Calculated properties

Compound; Space group; Case; Method; Result
Fe5Ni6Si; C2/m; -; DFT-r2SCAN; ΔH_f -0.17 eV per atom
Y2GaAs; Cmcm; (101) surface plane; r2SCAN+rVV10; work function φ 3.65 eV
LiMnO(PO4); P-1; -; r2SCAN+U; total magnetic moment per atom 0.00 μ_B/atom
Th5Co2; C2/c; -; DFT-r2SCAN; incompressibility 64 GPa